formula	space group	theory	result
orthorhombic BiSbS3	Pnma	r2SCAN+rVV10	hydrogenic acceptor ionization energy EA 7.6 meV; effective Bohr radius of a hydrogenic acceptor 19.8 angstrom; hydrogenic donor binding energy 3.7 meV; aB* of a hydrogen-like donor 41.5 angstrom; ε_static (point-charge screening) 49.5
orthorhombic SrNb2O4	Pbcm	r²SCAN	hydrogenic acceptor ionization energy EA 76.4 meV; effective Bohr radius of a hydrogenic acceptor 8.3 angstrom; ε_static (point-charge screening) 11.4
Ruddlesden-Popper Ba2ZrO4	-	r2SCAN+rVV10	hydrogenic acceptor ionization energy EA 68.5 meV; effective Bohr radius of a hydrogenic acceptor 3.6 angstrom; ε_static (point-charge screening) 31.5
cubic aluminum arsenide	-	r2SCAN+rVV10	hydrogenic acceptor ionization energy EA 76.4 meV; hydrogenic donor binding energy 47.2 meV; aB* of a hydrogen-like donor 14.8 angstrom; ε_static (point-charge screening) 10.1